Simulation summary

SrMoO3 (Imma) (+0.75% uniaxial strain along [001]) was studied in PBEsol+DMFT, where its maximum dynamically screened moment of a d shell in the paramagnetic state equals 0.453 Bohr magnetons, its maximum instantaneous local moment of a d shell equals 1.754 Bohr magnetons and its quasiparticle mass renormalisation equals 1.476.

Within PBEsol+DMFT, V2TiSe4Te2 (P-6m2) is found to have a maximum dynamically screened moment of a d shell in the paramagnetic state of 0.684 Bohr magnetons, a maximum instantaneous local moment of a d shell of 1.914 Bohr magnetons and a quasiparticle mass renormalisation of 1.648.

Within PBEsol+DMFT, Co8Nb (No. 139) is found to have a maximum dynamically screened moment of a d shell in the paramagnetic state of 0.617 Bohr magnetons, a maximum instantaneous local moment of a d shell of 1.738 Bohr magnetons and a quasiparticle mass renormalisation of 2.016.

Within PBEsol+DMFT, Fe2S3 (No. 12) is found to have a maximum dynamically screened moment of a d shell in the paramagnetic state of 2.521 Bohr magnetons and a maximum instantaneous local moment of a d shell of 2.785 Bohr magnetons.